Relaxed structures from a DFT study of a free-standing (010) film of 7 cation layers cut from θ (C2/m) Al2O3; indexed on a 11.8 × 2.9 × 5.6 Å cell, bare

They can include metastable forms, forms that only their symmetry keeps from distorting, and reference structures, such as a clean host or a free molecule. Many lattices were held, and may come from another functional. Learned potentials proposed many of the starting structures, and made any amorphous part.

A film (28 Al and 42 O atoms), relaxed in r2SCAN+rVV10:
70
Lattice="5.6099 0 0 2.7547 11.4199 0 0 0 24.2" pbc="T T F"
O 5.778 1.499 6.999
O 2.485 9.507 7
Al 8.314 11.213 7.325
Al 1.116 1.848 8.418
Al 7.145 9.159 8.418
O 1.634 3.733 8.461
O 6.625 7.275 8.461
O 6.906 11.083 8.479
O 4.11 11.344 8.481
Al 6.934 5.504 8.695
Al 4.115 0.814 9.751
O 2.633 1.852 9.79
O 2.7 5.514 9.827
O 5.558 5.494 9.827
O 5.627 9.156 9.791
Al 4.145 10.194 9.754
O 5.606 1.787 9.893
O 2.653 9.222 9.894
Al 2.674 3.681 10.009
Al 5.584 7.327 10.009
Al 5.486 4.454 11.241
Al 2.772 6.554 11.241
Al 1.212 1.576 11.278
O 3.935 3.672 11.318
O 4.322 7.336 11.317
Al 7.045 9.432 11.277
O 4.16 11.155 11.269
O 6.852 11.274 11.267
O 1.4 3.521 11.351
O 6.858 7.487 11.351
Al 4.126 0.812 12.749
O 5.675 1.633 12.727
O 2.612 1.784 12.743
O 5.587 5.441 12.71
O 2.67 5.569 12.711
O 5.644 9.226 12.742
O 2.582 9.377 12.727
Al 2.777 3.714 12.806
Al 5.48 7.295 12.806
Al 4.13 10.198 12.75
Al 1.252 1.606 14.125
Al 7.004 9.405 14.124
O 1.427 3.543 14.218
O 3.95 3.755 14.243
Al 5.527 4.513 14.183
Al 2.729 6.498 14.182
O 4.306 7.255 14.242
O 6.829 7.467 14.217
O 4.16 11.176 14.211
O 6.85 11.254 14.21
O 5.629 1.681 15.552
O 2.656 1.794 15.604
O 5.598 9.217 15.604
O 2.626 9.329 15.552
O 5.639 5.42 15.719
O 2.616 5.591 15.719
Al 4.136 0.75 15.756
Al 2.813 3.711 15.773
Al 5.441 7.299 15.774
Al 4.119 10.26 15.757
Al 1.298 1.54 16.803
Al 6.956 9.471 16.801
Al 5.482 4.174 16.925
Al 2.771 6.837 16.925
O 6.887 11.138 17.133
O 4.121 11.293 17.134
O 1.319 3.298 17.201
O 3.923 3.671 17.164
O 4.33 7.341 17.164
O 6.934 7.712 17.2
